Relaxed structures from a DFT study of the As vacancy at the perfect screw dislocation in GaAs (F-43m)

They can include metastable forms and reference structures, such as a clean host or a free molecule. Learned potentials proposed many of the starting structures, and made any amorphous part.

The defect in the dipole's cell (As287Ga288, charge +1), relaxed in r2SCAN:
575
Lattice="21.2493 -19.6576 2.0034 20.655 19.6576 -2.0062 0 0 16.0337" pbc="T T T"
Ga 30.102 10.222 -0.979
As 13.825 9.378 -0.78
As 27.782 9.425 -0.771
Ga 13.832 6.915 -0.69
As 25.471 6.163 -0.555
Ga 16.144 10.192 -0.61
Ga 23.121 10.256 -0.568
As 16.137 12.649 -0.587
Ga 25.429 13.548 -0.6
As 18.509 6.126 -0.502
Ga 20.82 6.963 -0.482
As 20.806 9.419 -0.531
As 23.111 12.712 -0.511
Ga 18.451 13.476 -0.485
Ga 18.542 3.673 -0.349
As 18.426 15.931 -0.345
Ga 20.731 16.778 -0.305
Ga 16.435 0.384 -0.035
Ga 23.233 0.429 -0.031
Ga 40.73 0.4 0.012
As 20.655 19.228 -0.039
As 27.793 -0.394 0.065
Ga 5.79 0.477 0.111
As 25.691 -3.669 0.409
Ga 14.122 -2.956 0.388
Ga 30.016 0.536 0.397
As 5.691 2.917 0.384
Ga 35.982 3.622 0.429
Ga 28.001 -2.82 0.497
As 33.672 2.761 0.625
Ga 8.007 3.692 0.622
As 11.853 -3.887 0.696
As 8.01 6.159 0.735
As 30.397 -6.94 0.837
Ga 11.809 -6.303 0.772
Ga 31.278 6.973 0.909
As 10.331 9.403 0.978
As 31.29 9.424 0.982
As 9.457 -6.979 1.115
Ga 32.695 -6.1 1.147
Ga 10.329 6.941 1.062
As 32.679 -3.609 1.193
As 28.936 6.267 1.227
Ga 12.657 10.192 1.187
As 12.732 2.787 1.336
Ga 28.932 3.853 1.317
Ga 26.616 10.268 1.276
As 15.012 6.108 1.367
As 17.316 9.387 1.415
As 24.296 9.447 1.419
As 26.617 12.729 1.354
Ga 14.966 13.459 1.405
Ga 35.012 -2.907 1.547
Ga 7.04 -2.774 1.526
Ga 15.032 3.646 1.525
As 21.992 6.153 1.532
Ga 17.33 6.929 1.476
Ga 24.303 6.992 1.453
Ga 19.632 10.216 1.473
As 19.616 12.672 1.516
Ga 21.93 13.508 1.518
As 4.738 -3.649 1.581
As 26.659 2.905 1.617
As 10.721 -0.571 1.666
As 19.715 2.851 1.694
Ga 22.016 3.698 1.679
As 21.891 15.961 1.674
As 34.891 -0.457 1.841
Ga 12.955 0.371 1.928
As 17.508 -0.45 2.04
As 24.346 -0.401 2.033
Ga 2.282 0.43 2.001
Ga 19.8 0.405 1.993
Ga 26.608 0.443 1.988
Ga 37.219 0.384 1.98
As 6.958 -0.339 2.095
As 20.013 -16.81 2.286
Ga 22.318 -15.957 2.305
As 22.192 -3.696 2.303
Ga 17.568 -2.902 2.287
Ga 24.492 -2.844 2.345
As 22.286 -13.504 2.444
As 19.918 -6.99 2.448
As 15.268 -3.75 2.411
As 37.183 2.821 2.371
Ga 4.537 3.724 2.407
Ga 17.631 -12.74 2.49
Ga 24.598 -12.667 2.519
As 17.619 -10.284 2.544
Ga 19.933 -9.445 2.495
Ga 15.279 -6.204 2.543
Ga 22.227 -6.149 2.454
As 15.314 -13.576 2.589
As 24.59 -10.209 2.55
As 26.903 -6.912 2.611
As 29.254 -3.63 2.62
Ga 10.614 -2.917 2.616
Ga 26.903 -9.368 2.683
As 9.179 3.009 2.724
Ga 32.471 3.675 2.74
Ga 12.966 -9.472 2.759
As 12.968 -7.025 2.775
Ga 29.23 -6.101 2.785
As 32.48 6.128 2.834
Ga 30.015 0.64 2.93
Ga 30.112 10.258 3.039
Ga 9.078 0.603 3.07
As 11.522 6.111 3.135
As 33.903 -7.01 3.152
Ga 8.288 -6.106 3.184
Ga 11.527 3.642 3.234
Ga 31.571 -2.927 3.275
As 30.129 3.043 3.268
Ga 13.837 6.931 3.332
Ga 27.762 7.048 3.267
As 13.82 9.397 3.252
As 27.778 9.488 3.268
As 8.315 -3.635 3.36
Ga 16.144 10.197 3.402
Ga 23.123 10.245 3.444
As 16.131 12.655 3.428
Ga 25.43 13.527 3.409
As 36.208 -3.741 3.532
As 18.505 6.117 3.508
As 25.464 6.195 3.462
Ga 20.82 6.954 3.529
As 20.807 9.41 3.478
As 23.111 12.7 3.496
Ga 18.446 13.483 3.527
Ga 3.542 -2.847 3.647
As 16.224 2.82 3.595
Ga 25.474 3.744 3.586
Ga 38.513 -2.904 3.678
As 23.182 2.889 3.713
Ga 18.537 3.661 3.665
As 18.413 15.94 3.674
Ga 20.72 16.785 3.713
As 38.447 -0.452 3.929
As 3.384 -0.406 3.99
As 20.963 -0.424 4.028
As 27.933 -0.323 3.973
Ga 16.279 0.38 3.987
Ga 23.235 0.443 4.004
Ga 33.953 0.381 3.993
Ga 40.745 0.401 3.994
As 20.628 19.234 3.99
As 13.95 -0.478 4.082
Ga 5.653 0.431 4.075
As 31.726 -0.573 4.191
As 23.483 -16.779 4.286
Ga 18.84 -15.994 4.32
As 18.736 -3.724 4.305
Ga 21.036 -2.874 4.279
Ga 18.761 -6.178 4.447
As 25.69 -3.645 4.404
Ga 14.082 -2.923 4.398
As 5.711 2.9 4.395
Ga 36.015 3.649 4.436
As 18.807 -13.54 4.471
As 25.761 -13.48 4.529
Ga 21.119 -12.698 4.457
As 21.105 -10.242 4.5
Ga 23.419 -9.403 4.538
As 16.453 -7.018 4.532
As 23.407 -6.945 4.482
Ga 27.989 -2.773 4.464
Ga 14.153 -12.749 4.638
Ga 16.461 -9.471 4.565
Ga 25.72 -6.106 4.569
As 33.714 2.79 4.598
Ga 28.075 -12.661 4.701
As 14.149 -10.302 4.712
As 28.072 -10.209 4.708
As 11.747 -3.659 4.685
Ga 8 3.828 4.682
As 30.402 -6.974 4.844
Ga 11.76 -6.143 4.776
As 7.987 6.25 4.759
Ga 30.396 -9.429 4.931
Ga 31.292 6.962 4.9
As 10.332 9.414 4.99
As 31.291 9.415 4.986
As 9.451 -6.941 5.137
Ga 10.332 6.955 5.07
Ga 32.754 -6.302 5.162
As 32.796 -3.884 5.209
As 28.954 6.235 5.231
Ga 12.654 10.198 5.241
Ga 28.917 3.807 5.287
Ga 26.609 10.266 5.321
As 12.725 2.737 5.375
As 15.008 6.086 5.379
As 17.317 9.381 5.422
As 24.292 9.443 5.441
As 26.603 12.722 5.385
Ga 14.967 13.447 5.433
Ga 7.061 -2.819 5.501
Ga 15.03 3.619 5.545
Ga 17.326 6.921 5.485
Ga 24.301 6.989 5.481
Ga 19.634 10.215 5.48
As 19.624 12.673 5.52
Ga 21.939 13.512 5.524
As 4.747 -3.672 5.583
Ga 35.063 -2.963 5.557
As 26.644 2.941 5.612
As 21.992 6.153 5.55
Ga 9.042 0.55 5.677
As 19.721 2.852 5.709
Ga 22.023 3.7 5.7
As 21.908 15.969 5.675
As 35.141 -0.505 5.903
Ga 26.707 0.501 5.911
As 17.52 -0.453 5.997
As 6.832 -0.398 6.025
As 24.434 -0.388 6.032
Ga 2.274 0.43 6.049
Ga 19.81 0.404 5.99
Ga 37.387 0.38 6.004
Ga 12.857 0.331 6.144
As 20.012 -16.81 6.289
Ga 22.316 -15.964 6.308
As 22.208 -3.683 6.318
Ga 17.566 -2.903 6.284
As 15.267 -3.756 6.393
Ga 24.514 -2.838 6.357
As 37.205 2.813 6.374
Ga 4.534 3.723 6.389
As 22.288 -13.509 6.451
Ga 17.641 -12.727 6.5
Ga 24.599 -12.669 6.528
Ga 19.941 -9.436 6.506
As 19.927 -6.98 6.462
Ga 15.28 -6.209 6.539
Ga 22.238 -6.139 6.464
As 15.327 -13.558 6.604
As 17.627 -10.272 6.557
As 24.585 -10.215 6.558
As 26.889 -6.939 6.61
As 29.197 -3.672 6.585
Ga 12.965 -9.473 6.732
Ga 26.902 -9.397 6.683
As 12.962 -7.022 6.723
As 31.713 -0.635 6.711
As 9.173 2.866 6.656
Ga 32.516 3.657 6.702
Ga 29.207 -6.133 6.776
Ga 10.61 -3.017 6.832
As 32.469 6.112 6.837
Ga 31.534 -3.061 7.09
As 10.7 -0.592 7.091
As 11.506 6.107 7.14
Ga 30.105 10.224 7.052
As 33.893 -7.001 7.246
Ga 8.267 -6.113 7.213
As 30.145 3.008 7.243
Ga 11.481 3.642 7.21
Ga 13.834 6.905 7.341
Ga 27.795 6.965 7.307
As 13.831 9.364 7.265
As 27.787 9.424 7.29
As 8.271 -3.656 7.405
Ga 29.811 0.654 7.354
Ga 16.149 10.184 7.412
As 16.144 12.64 7.439
Ga 25.43 13.548 7.428
As 18.509 6.127 7.518
As 25.474 6.174 7.485
Ga 20.82 6.964 7.541
As 20.807 9.419 7.489
Ga 23.122 10.255 7.458
As 23.112 12.712 7.51
Ga 18.457 13.473 7.535
As 36.194 -3.755 7.582
Ga 3.561 -2.836 7.647
As 16.244 2.822 7.612
Ga 25.499 3.724 7.638
Ga 38.5 -2.915 7.708
As 23.201 2.879 7.733
Ga 18.544 3.675 7.673
As 18.432 15.928 7.679
Ga 20.736 16.779 7.715
Ga 33.811 0.382 7.806
As 38.439 -0.465 8.01
As 3.484 -0.391 8.002
As 20.988 -0.415 8.04
Ga 16.434 0.385 7.989
Ga 23.302 0.434 8.03
Ga 40.729 0.399 8.041
As 20.657 19.228 7.985
As 14.193 -0.504 8.069
As 27.81 -0.412 8.054
Ga 5.79 0.477 8.129
As 23.476 -16.775 8.298
Ga 18.85 -15.987 8.33
As 18.73 -3.716 8.311
Ga 21.034 -2.867 8.288
As 25.694 -3.659 8.416
Ga 14.123 -2.955 8.408
As 5.691 2.918 8.402
Ga 35.991 3.611 8.427
As 18.813 -13.537 8.478
As 25.764 -13.479 8.541
Ga 21.124 -12.697 8.464
As 21.108 -10.243 8.509
Ga 23.421 -9.406 8.549
As 16.442 -7.012 8.543
As 23.408 -6.95 8.491
Ga 18.754 -6.173 8.455
Ga 28.022 -2.87 8.521
Ga 14.142 -12.739 8.645
Ga 16.451 -9.468 8.575
Ga 25.721 -6.118 8.577
As 33.669 2.75 8.595
Ga 8.006 3.694 8.639
Ga 28.071 -12.637 8.745
As 14.128 -10.281 8.719
As 28.071 -10.187 8.733
As 11.854 -3.887 8.717
Ga 11.81 -6.303 8.794
As 8.01 6.162 8.752
Ga 30.402 -9.414 8.944
As 30.386 -6.946 8.85
Ga 31.29 6.924 8.927
As 10.328 9.411 8.997
As 31.288 9.384 9
As 9.459 -6.979 9.14
Ga 10.328 6.946 9.08
Ga 32.681 -6.117 9.189
Ga 12.649 10.209 9.217
As 32.626 -3.611 9.262
As 28.991 6.096 9.272
Ga 26.618 10.263 9.319
As 12.73 2.786 9.354
Ga 29.013 3.615 9.432
As 15.013 6.102 9.391
As 17.318 9.384 9.436
As 24.295 9.445 9.446
As 26.616 12.726 9.384
Ga 14.968 13.459 9.424
Ga 7.041 -2.773 9.546
Ga 15.031 3.642 9.545
Ga 17.329 6.928 9.496
Ga 24.301 6.99 9.491
Ga 19.632 10.216 9.492
As 19.62 12.671 9.535
Ga 21.931 13.51 9.537
As 4.739 -3.649 9.602
Ga 34.984 -2.949 9.571
As 21.991 6.152 9.555
As 10.718 -0.571 9.684
As 19.719 2.849 9.714
As 26.682 2.888 9.66
Ga 22.021 3.698 9.71
As 21.896 15.963 9.692
As 34.845 -0.487 9.886
Ga 12.95 0.37 9.946
Ga 2.284 0.433 10.02
Ga 19.811 0.402 10.014
Ga 37.218 0.373 10.018
As 17.515 -0.452 10.057
As 24.496 -0.397 10.085
As 6.96 -0.337 10.112
Ga 26.808 0.466 10.104
As 20.011 -16.81 10.303
Ga 22.317 -15.957 10.322
As 22.208 -3.689 10.321
Ga 17.571 -2.905 10.303
As 15.269 -3.756 10.429
Ga 24.515 -2.849 10.375
As 37.17 2.812 10.387
Ga 4.539 3.728 10.424
As 22.285 -13.504 10.461
Ga 17.63 -12.744 10.505
Ga 24.598 -12.667 10.536
Ga 19.934 -9.445 10.512
As 19.923 -6.988 10.466
Ga 22.234 -6.146 10.472
As 15.31 -13.587 10.6
As 17.619 -10.287 10.56
As 24.59 -10.209 10.568
As 26.899 -6.91 10.627
Ga 15.276 -6.211 10.561
As 29.207 -3.629 10.64
Ga 10.612 -2.918 10.635
Ga 26.903 -9.366 10.698
As 9.179 3.012 10.74
Ga 12.962 -9.492 10.777
As 12.966 -7.04 10.793
Ga 29.228 -6.103 10.8
Ga 32.431 3.583 10.751
As 32.465 6.054 10.854
Ga 9.078 0.606 11.087
Ga 30.108 10.231 11.054
As 33.893 -6.983 11.19
Ga 8.286 -6.108 11.207
Ga 31.431 -2.584 11.197
As 11.521 6.115 11.152
As 30.256 2.528 11.312
Ga 11.526 3.645 11.25
Ga 13.834 6.935 11.349
Ga 27.803 6.952 11.291
As 13.82 9.403 11.267
As 27.791 9.418 11.281
As 8.314 -3.637 11.38
Ga 16.144 10.201 11.418
As 16.131 12.658 11.446
Ga 25.425 13.538 11.425
As 18.502 6.115 11.525
As 25.475 6.169 11.483
Ga 20.813 6.955 11.547
As 20.804 9.411 11.495
Ga 23.118 10.247 11.463
As 23.11 12.703 11.515
Ga 18.447 13.483 11.543
As 36.202 -3.742 11.555
As 16.221 2.814 11.61
Ga 25.493 3.718 11.648
Ga 38.511 -2.91 11.697
Ga 3.544 -2.841 11.664
As 23.193 2.874 11.732
Ga 18.532 3.659 11.679
As 18.417 15.938 11.688
Ga 20.723 16.786 11.727
As 38.44 -0.459 11.963
As 3.389 -0.401 12.006
As 20.99 -0.429 12.034
Ga 16.272 0.374 11.998
Ga 23.277 0.426 12.022
Ga 40.742 0.4 12.015
Ga 34.107 0.507 12.04
As 20.635 19.235 12.003
As 13.943 -0.483 12.096
Ga 30.614 -0.116 12.075
Ga 5.657 0.435 12.091
As 28.072 -0.402 12.153
As 23.484 -16.776 12.303
Ga 18.835 -16.002 12.338
As 18.737 -3.731 12.321
Ga 21.038 -2.879 12.296
As 25.666 -3.677 12.439
Ga 14.078 -2.929 12.413
As 5.714 2.905 12.411
As 18.799 -13.548 12.488
As 25.765 -13.475 12.547
Ga 21.114 -12.705 12.475
As 21.099 -10.249 12.518
As 16.447 -7.032 12.549
As 23.398 -6.958 12.502
Ga 18.757 -6.186 12.464
Ga 27.961 -2.84 12.546
Ga 36.01 3.626 12.464
Ga 16.449 -9.488 12.582
Ga 23.414 -9.413 12.557
Ga 25.711 -6.127 12.595
Ga 14.136 -12.791 12.655
Ga 28.079 -12.65 12.718
As 14.137 -10.335 12.729
As 28.077 -10.194 12.725
As 11.744 -3.67 12.701
As 33.661 2.821 12.672
Ga 8.002 3.834 12.698
Ga 11.756 -6.156 12.792
As 7.99 6.258 12.775
Ga 30.402 -9.403 12.949
As 30.396 -6.939 12.862
Ga 31.268 6.914 12.914
As 10.332 9.43 13.003
As 31.283 9.378 12.997
Ga 32.711 -6.134 13.134
As 32.705 -3.668 13.14
Ga 10.334 6.967 13.084
As 9.449 -6.962 13.152
As 28.981 6.053 13.229
Ga 12.643 10.247 13.229
Ga 29.022 3.553 13.32
Ga 26.608 10.263 13.308
As 12.724 2.736 13.39
As 15.008 6.085 13.391
As 17.315 9.383 13.438
As 24.291 9.439 13.449
As 26.602 12.719 13.387
Ga 14.959 13.47 13.44
Ga 7.06 -2.816 13.518
Ga 17.324 6.923 13.501
Ga 24.298 6.983 13.488
Ga 19.631 10.217 13.496
As 19.622 12.674 13.537
Ga 21.936 13.514 13.54
As 4.746 -3.665 13.6
Ga 35.022 -2.947 13.553
As 26.671 2.872 13.639
Ga 15.029 3.617 13.559
As 21.987 6.149 13.559
Ga 9.044 0.553 13.694
As 19.714 2.848 13.717
Ga 22.016 3.696 13.708
As 21.907 15.97 13.691
As 17.512 -0.46 14
As 35.075 -0.509 13.972
As 6.834 -0.395 14.042
Ga 19.798 0.399 13.981
Ga 26.74 0.437 14.015
Ga 37.351 0.373 14.025
As 24.438 -0.406 14.056
Ga 2.279 0.434 14.063
Ga 12.856 0.329 14.158
As 20.007 -16.812 14.308
Ga 22.313 -15.964 14.325
As 22.196 -3.696 14.34
Ga 17.56 -2.91 14.296
As 15.261 -3.765 14.407
Ga 24.498 -2.849 14.388
As 37.195 2.806 14.406
Ga 4.535 3.725 14.405
As 22.288 -13.51 14.467
Ga 17.631 -12.742 14.519
Ga 24.6 -12.667 14.545
Ga 19.932 -9.446 14.524
As 19.918 -6.991 14.48
Ga 22.229 -6.15 14.485
As 15.31 -13.577 14.628
As 17.616 -10.286 14.575
As 24.588 -10.213 14.575
As 26.898 -6.932 14.635
Ga 15.273 -6.22 14.554
As 29.223 -3.647 14.632
Ga 12.954 -9.495 14.748
Ga 26.907 -9.389 14.704
As 12.955 -7.039 14.738
As 9.174 2.869 14.672
Ga 29.216 -6.102 14.808
Ga 10.609 -3.018 14.847
As 31.54 -0.393 14.814
Ga 32.375 3.672 14.879
As 32.453 6.123 14.87
Ga 31.539 -2.819 15.091
As 10.7 -0.592 15.106
As 33.875 -6.936 15.207
Ga 8.266 -6.117 15.223
Ga 11.483 3.644 15.224
As 11.507 6.109 15.152
Ga 27.786 6.967 15.244
As 8.271 -3.659 15.418
As 30.092 2.859 15.406
As 36.185 -3.735 15.577
As 16.243 2.821 15.625
Ga 25.496 3.71 15.638
Ga 38.496 -2.91 15.713
Ga 3.559 -2.832 15.663
As 23.186 2.877 15.731
Ga 33.673 0.368 15.867
As 38.443 -0.463 16.017
As 3.485 -0.388 16.018
As 20.938 -0.424 16.036
As 14.194 -0.505 16.082
As 23.477 -16.773 16.314
As 18.717 -3.723 16.328
Ga 21.017 -2.874 16.302
Ga 18.843 -15.993 16.351
As 18.808 -13.543 16.497
Ga 21.12 -12.702 16.48
As 21.104 -10.248 16.525
As 23.403 -6.957 16.51
Ga 18.747 -6.179 16.472
As 25.766 -13.477 16.558
Ga 16.444 -9.473 16.593
Ga 23.418 -9.41 16.565
As 16.436 -7.017 16.559
Ga 25.716 -6.121 16.598
Ga 14.13 -12.747 16.673
As 14.122 -10.286 16.737
Ga 28.073 -12.634 16.762
As 28.075 -10.184 16.751
Ga 30.405 -9.405 16.964
